Calculated properties

r²SCAN shifted to the HSE06 gap predicts that K2SrZn2O4 (space group C2/m) has a long-wavelength index of refraction of 1.76, an ion-clamped dielectric constant of 3.08, an optical constant n at 589 nm of 1.80, a double refraction at long wavelengths of 0.100, a birefringence (λ = 589 nm) of 0.111 and an Abbe value of 25.
r²SCAN shifted to the HSE06 gap gives AgCuS (space group Cmcm) a long-wavelength index of refraction of 2.97, an ion-clamped dielectric constant of 8.85, an optical constant n at 589 nm of 3.24, a double refraction at long wavelengths of 0.289, a birefringence (λ = 589 nm) of 0.708 and a direct optical absorption onset E_onset at 1 μm⁻¹ of 1.31 eV.
r²SCAN+rVV10 shifted to the HSE06 gap predicts that C6H6N4S4 (space group C2/c) has a long-wavelength index of refraction of 1.91, an ion-clamped dielectric constant of 3.65, an optical constant n at 589 nm of 1.96, a double refraction at long wavelengths of 0.317, a birefringence (λ = 589 nm) of 0.344 and an Abbe value of 25.
r²SCAN shifted to the HSE06 gap gives TlHg2PdF8 (space group P-1) a long-wavelength index of refraction of 1.84, an ion-clamped dielectric constant of 3.40, an optical constant n at 589 nm of 1.92, a double refraction at long wavelengths of 0.143, a birefringence (λ = 589 nm) of 0.149 and a direct optical absorption onset E_onset at 1 μm⁻¹ of 2.50 eV.
r²SCAN+rVV10 shifted to the HSE06 gap gives Mg3HgSe4 (space group P-43m) a long-wavelength index of refraction of 2.30, an ion-clamped dielectric constant of 5.29, an optical constant n at 589 nm of 2.51, a direct optical absorption onset E_onset at 1 μm⁻¹ of 2.35 eV, a calculated onset–gap separation (E_onset − E_gap) of 0.02 eV and a direct optical absorption onset E_onset at 10 μm⁻¹ of 3.04 eV.
r²SCAN shifted to the HSE06 gap gives La2Zn2O5 (space group Pnma) a long-wavelength index of refraction of 2.02, an ion-clamped dielectric constant of 4.07, an optical constant n at 589 nm of 2.06, a double refraction at long wavelengths of 0.033, a birefringence (λ = 589 nm) of 0.036 and an Abbe value of 36.
r²SCAN+U+rVV10 shifted to the HSE06 gap predicts that SrFe2Cl8 (space group C2/c) has a long-wavelength index of refraction of 1.80, an ion-clamped dielectric constant of 3.23, an optical constant n at 589 nm of 1.86, a double refraction at long wavelengths of 0.104, a birefringence (λ = 589 nm) of 0.136 and an Abbe value of 15.
Measurements on Na2SiO3(H2O)6 (α) find a refractive index of 1.495 (at 589 nm, greatest principal value). r²SCAN+rVV10 shifted to the HSE06 gap gives Na2SiO2(OH)2·5H2O (space group P2_1) a long-wavelength index of refraction of 1.49, an ion-clamped dielectric constant of 2.21, an optical constant n at 589 nm of 1.49, a double refraction at long wavelengths of 0.006, a birefringence (λ = 589 nm) of 0.006 and an Abbe value of 79.
r²SCAN+rVV10 shifted to the HSE06 gap predicts that Tl2ZnSnSe4 (space group I-42m) has a long-wavelength index of refraction of 2.98, an ion-clamped dielectric constant of 8.91, an optical constant n at 589 nm of 3.59, a double refraction at long wavelengths of 0.168, a birefringence (λ = 589 nm) of 0.016 and a direct optical absorption onset E_onset at 1 μm⁻¹ of 2.06 eV.
r²SCAN+U+rVV10 shifted to the HSE06 gap gives Cs2NiAuO4 (space group Fdd2) a long-wavelength index of refraction of 1.85, an ion-clamped dielectric constant of 3.42, an optical constant n at 589 nm of 1.92, a double refraction at long wavelengths of 0.413, a birefringence (λ = 589 nm) of 0.517 and a direct optical absorption onset E_onset at 1 μm⁻¹ of 3.04 eV.
r²SCAN+rVV10 shifted to the HSE06 gap gives C18H8BrClF2O3 (space group P-1) a long-wavelength index of refraction of 1.86, an ion-clamped dielectric constant of 3.47, an optical constant n at 589 nm of 1.96, a double refraction at long wavelengths of 0.257, a birefringence (λ = 589 nm) of 0.352 and an Abbe value of 10.
r²SCAN+U shifted to the HSE06 gap predicts that MnMoF6 (space group P-1) has a long-wavelength index of refraction of 1.61, an ion-clamped dielectric constant of 2.58, an optical constant n at 589 nm of 1.67, a double refraction at long wavelengths of 0.090, a birefringence (λ = 589 nm) of 0.203 and a direct optical absorption onset E_onset at 1 μm⁻¹ of 2.36 eV.
Experimentally, PbAl(OH)2F3 (P-1) has a refractive index of 1.691 (artroeite, single crystal, at 589 nm, greatest principal value). r²SCAN+rVV10 shifted to the HSE06 gap gives PbAl(OH)2F3 (space group P-1) a long-wavelength index of refraction of 1.70, an ion-clamped dielectric constant of 2.89, an optical constant n at 589 nm of 1.72, a double refraction at long wavelengths of 0.019, a birefringence (λ = 589 nm) of 0.023 and an Abbe value of 46.
r²SCAN+rVV10 shifted to the HSE06 gap predicts that Rb3Sc3US8 (space group R-3m) has a long-wavelength index of refraction of 2.18, an ion-clamped dielectric constant of 4.76, an optical constant n at 589 nm of 2.31, a double refraction at long wavelengths of 0.185, a birefringence (λ = 589 nm) of 0.289 and a direct optical absorption onset E_onset at 1 μm⁻¹ of 2.40 eV.
r²SCAN+rVV10 shifted to the HSE06 gap predicts that C22H40N14S4 (space group P-1) has a long-wavelength index of refraction of 1.75, an ion-clamped dielectric constant of 3.05, an optical constant n at 589 nm of 1.78, a double refraction at long wavelengths of 0.134, a birefringence (λ = 589 nm) of 0.145 and an Abbe value of 26.
r²SCAN shifted to the HSE06 gap predicts that CuPd2O5 (space group C2/c) has a long-wavelength index of refraction of 3.40, an ion-clamped dielectric constant of 11.6, an optical constant n at 589 nm of 4.35, a double refraction at long wavelengths of 0.312, a birefringence (λ = 589 nm) of 0.629 and a direct optical absorption onset E_onset at 1 μm⁻¹ of 1.73 eV.
r²SCAN+U shifted to the HSE06 gap gives Na2LiUO4 (space group I4/mmm) a long-wavelength index of refraction of 1.83, an ion-clamped dielectric constant of 3.36, an optical constant n at 589 nm of 1.87, a double refraction at long wavelengths of 0.112, a birefringence (λ = 589 nm) of 0.114 and an Abbe value of 37.
In the lab, MgAl10O16 (spinel, Fd-3m) shows a refractive index of 1.729 (at 589 nm, synthetic, MgO.5Al2O3). r²SCAN shifted to the HSE06 gap gives MgAl10O16 (space group R3m) a long-wavelength index of refraction of 1.68, an ion-clamped dielectric constant of 2.82, an optical constant n at 589 nm of 1.69, a double refraction at long wavelengths of 0.009, a birefringence (λ = 589 nm) of 0.008 and an Abbe value of 82.
r²SCAN+rVV10 shifted to the HSE06 gap gives FrBiO2 (space group C2/c) a long-wavelength index of refraction of 1.99, an ion-clamped dielectric constant of 3.98, an optical constant n at 589 nm of 2.06, a double refraction at long wavelengths of 0.144, a birefringence (λ = 589 nm) of 0.168 and an Abbe value of 20.
r²SCAN shifted to the HSE06 gap predicts that RbLiCu2(SO4)2(OH)·H2O (space group Cm) has a long-wavelength index of refraction of 2.07, an ion-clamped dielectric constant of 4.28, an optical constant n at 589 nm of 1.59, a double refraction at long wavelengths of 0.997, a birefringence (λ = 589 nm) of 0.319 and a direct optical absorption onset E_onset at 1 μm⁻¹ of 0.82 eV.
r²SCAN+rVV10 shifted to the HSE06 gap gives C13H11NS2 (space group P-1) a long-wavelength index of refraction of 1.95, an ion-clamped dielectric constant of 3.80, an optical constant n at 589 nm of 2.05, a double refraction at long wavelengths of 0.529, a birefringence (λ = 589 nm) of 0.668 and an Abbe value of 9.8.
r²SCAN shifted to the HSE06 gap predicts that K2PdBrF3 (space group Amm2) has a long-wavelength index of refraction of 1.70, an ion-clamped dielectric constant of 2.89, an optical constant n at 589 nm of 1.74, a double refraction at long wavelengths of 0.207, a birefringence (λ = 589 nm) of 0.245 and a direct optical absorption onset E_onset at 1 μm⁻¹ of 3.31 eV.
r²SCAN+rVV10 shifted to the HSE06 gap predicts that Cs3TlCu2Br8 (space group P-3m1) has a long-wavelength index of refraction of 3.24, an ion-clamped dielectric constant of 10.5, an optical constant n at 589 nm of 0.35, a double refraction at long wavelengths of 0.238, a birefringence (λ = 589 nm) of 0.086 and a direct optical absorption onset E_onset at 1 μm⁻¹ of 0.58 eV.
r²SCAN+U+rVV10 shifted to the HSE06 gap gives SrPb2CrCl8 (space group P2/m) a long-wavelength index of refraction of 1.84, an ion-clamped dielectric constant of 3.38, an optical constant n at 589 nm of 1.88, a double refraction at long wavelengths of 0.040, a birefringence (λ = 589 nm) of 0.041 and an Abbe value of 30.